{"compound": "surface reaction Ti(CH₃)Cl₂* → Ti(CH₃)Cl* + Cl* on the Al-terminated γ-TiAl(110) surface", "method": "r²SCAN+rVV10//rev-vdW-DF2", "remark": "this method puts whole depositions too far uphill; the energy of spin polarization is rev-vdW-DF2's; the slab's lower magnetic state isn't used", "reaction energy (each species adsorbed separately) [eV]": 0.39}
{"compound": "NH₂(a) → NH(a) + H(a) on Si-terminated t-MoSi₂(112) predosed to a coverage of 9.7 N atoms/nm²", "system": "1.24 nm² cell", "method": "r²SCAN+rVV10//rev-vdW-DF2", "remark": "not checked against measurements; the surface itself rearranges; the layer rearranges into a lower form than its reference; the layer has a lower arrangement that the search missed; may include a further rebuilding of the surface", "reaction energy (each species adsorbed separately) [eV]": -0.38}